PBEsol run on ScTlSeS (P21/m), 2 + 2 superlattice finished: volume per atom = 24 Å^3/atom
PBEsol run on GaAlP2 (gallium aluminum phosphide) (#26) finished: hole eff. mass (directional harmonic avg.) = 0.344 m0